First-principles data

Calculations on oxygen vacancy near the a-HfO2/a-In2O3 interface (3-coordinated site (all In) in amorphous In2O3, 3.7 Å away from interface 1) with HISS (remark: one site in one model; one charge is only metastable; the glass itself may hold the carrier; a lower structure may be missing; the same calculation in HSE06 missed its lab check) yield a (+2/+1) charge transition level above the VBM of amorphous In2O3 of 3.01 eV.